Calculated properties

| Formula | Functional | Valence band discontinuity ΔEv (positive if higher in GaN) [eV] | Conduction band discontinuity ΔEc (positive if higher in GaN) [eV] |
|---|---|---|---|
| cubic GaN(110) grown on cubic NaF(100), coincidence cell 2 | r²SCAN+rVV10 with HSE06 band edges | 3.45 | -2.39 |